{"formula": "GaAs", "case": "Au on the Ga site, 0 charge state, spin-1, near-C_3v symmetry", "xc": "r2SCAN on HSE06 geometries", "remark": "the ground state is unsure; sensitive to the k-mesh", "sum of As atomic spin populations [electrons]": 1.45, "sum of Au atomic spin populations [electrons]": 0.32, "sum of Ga atomic spin populations [electrons]": 0.24}